crystal & space group & case & functional & calculated bandgap energy [eV] \\
\hline
TiGaN2 & P4/mmm & - & sX-LDA & 0.00 \\
TiAl3-type VPt$_{3}$ & - & - & r2SCAN meta-GGA & 0.00 \\
Rb$_{2}$PtTe$_{2}$ & Immm, #71 & - & HSE06 hybrid DFT & 1.70 \\
Al$_{6}$N$_{5}$As & P31m, #157 & - & HISS & 4.69 \\
B19 WIr & Pmma & +0.8% biaxial strain in the (001) plane & DFT (PBEsol) & 0.00 \\
Sc$_{4}$Zn$_{3}$Si & R$\bar{3}$m, #166 & - & revTPSS & 0.00 \\
clinobisvanite (VBiO$_{4}$) & - & - & HSE06 hybrid DFT & 3.41 \\
TaRu5 & Amm2 & - & DFT (PBEsol) & 0.00 \\